Q: What does r2SCAN shifted to the HSE06 gap+SOC give for KLiPbCl4 [P21/m]?
A: The refractive index for 589 nm light polarised parallel to the b-axis is 1.87, the refractive index at 589 nm in a direction 30° from the a axis is 1.93 and the index of refraction at 589 nm for light polarized 12° from the c-axis is 1.96.

Q: What does DFT-r2SCAN give for the 151Eu Mössbauer spectrum of RbEu4F10 [I4/mmm]?
A: The mean isomer shift δ with respect to EuF3 is -11.1 mm/s.

Task: estimate the DFT-r2SCAN result for La3GdO4Br4 [P4mm].
Answer: average on-site plus induced spin moment μs per Gd 7 μ_B

Q: What does DFT-r2SCAN give for Hf2ZrNbO [P4/mmm]?
A: The σ_abs/V for a small spherical nanoparticle in water at λ = 400–700 nm is 16 μm²/μm³ and the σ_abs/V for a small spherical nanoparticle in water at λ = 700–1350 nm is 4.2 μm²/μm³.

Task: estimate the r2SCAN+rVV10 result for TlCuSe [P4/nmm].
Answer: Pugh's ductility index (B/G) 4.79, longitudinal sound velocity 2.29 km/s, transverse speed of sound 0.93 km/s, average sound velocity 1.05 km/s, Debye temperature 111 K and κ_min 0.29 W/(m·K)

Q: What does DFT-r2SCAN give for Hf6ZnIn2 [P-62m]?
A: The σ_abs/V for a small spherical nanoparticle in water at λ = 400–700 nm is 19 μm²/μm³ and the σ_abs/V for a small spherical nanoparticle in water at λ = 700–1350 nm is 5.6 μm²/μm³.

Task: estimate the r2SCAN+U result for Ba2CuMgMn2F14 [P-1].
Answer: energy above hull (E_hull) 26 meV per atom and density 4.65 g cm⁻³

Q: What does DFT-r2SCAN give for NaTiSe2 [R-3m]?
A: The Ti 3d electron count per atom (filled states) is 2.7, the occupied Ti 3d band centre relative to EF is -2.62 eV, the Se 4p electron count per atom (filled states) is 4.9 and the occupied Se 4p band centre relative to EF is -3.63 eV.

Q: What does r2SCAN shifted to the HSE06 gap give for K2LaBiO4 [P2/m]?
A: The lowest photon energy with direct absorption coefficient α_dir ≥ 1 μm⁻¹ is 3.39 eV, the calculated excess of the optical onset over the energy gap is 0.49 eV, the lowest photon energy with direct absorption coefficient α_dir ≥ 10 μm⁻¹ is 4.65 eV, the coefficient of direct absorption for 589 nm light is 0.00 per μm and the ideal PCE at 0.5 μm absorber thickness (direct transitions only) is 1.4 %.

Task: estimate the DFT-r2SCAN result for ordered Ta1.5Nb1.5Ru [Immm].
Answer: imaginary part of the interband dielectric function at 0.5 eV 76, imaginary part of the interband dielectric function at 0.75 eV 66, imaginary part of the interband dielectric function at 1 eV 51, imaginary part of the interband dielectric function at 1.25 eV 42, imaginary part of the interband dielectric function at 1.5 eV 37 and imaginary part of the interband dielectric function at 2 eV 25

Task: estimate the r2SCAN shifted to the HSE06 gap result for CuTiTeO6 [C2/c].
Answer: lowest photon energy with direct absorption coefficient α_dir ≥ 1 μm⁻¹ 3.65 eV, calculated excess of the optical onset over the energy gap 0.18 eV, lowest photon energy with direct absorption coefficient α_dir ≥ 10 μm⁻¹ 3.77 eV, coefficient of direct absorption for 589 nm light 0.00 per μm and ideal PCE at 0.5 μm absorber thickness (direct transitions only) 0.7 %

Q: What does DFT-r2SCAN give for TaCrB4 [Immm]?
A: The N(EF) with SOC is 0.22 per eV per atom and the atomization energy per atom with SOC is 6.47 eV atom⁻¹.

Task: estimate the DFT-r2SCAN result for Ta4Nb2Ge3C3 [C2/c].
Answer: enthalpy of formation -0.56 eV atom⁻¹

Task: estimate the DFT-r2SCAN result for Nb2NiOsSn2 [I-42d].
Answer: calculated E_gap 0.37 eV

Task: estimate the DFT-r2SCAN result for NbAuBi [I4/mmm].
Answer: absorptive part ε2 of the interband dielectric function averaged from 800 to 2500 nm 27

Q: What does DFT-r2SCAN give for Nd10Au3As8O10 [I4/m]?
A: The avg. Bader charge (Nd) is 2.06 e, the avg. Bader charge (Au) is -0.52 e, the avg. Bader charge (As) is -0.63 e and the avg. Bader charge (O) is -1.40 e.